1. ordered Sn0.25Ge0.75Se0.75Te0.25 (Amm2), (100)-plane biaxial strain: +2%: HSE06 length of lattice vector a 4.063 angstrom, unit-cell parameter b 8.383 angstrom, unit-cell parameter c 12.10 angstrom, volumetric mass density 5.650 g/cm3, average nearest-neighbor distance ⟨d_NN⟩ 2.689 angstrom, shortest Se–neighbor distance in the first coordination shell 2.556 angstrom
2. InPS2 (R-3m): HSE06 (remark: doubtful: it includes the strain energy of another functional's geometry) enthalpy of formation 0.12 eV/atom
3. MgBe3Te4 (P-43m): BLYP (remark: doubtful: it includes the strain energy of another functional's geometry) enthalpy of formation -0.54 eV/atom
4. In4Ga2P5As (P3m1): HSE06 calculated band gap 0.92 eV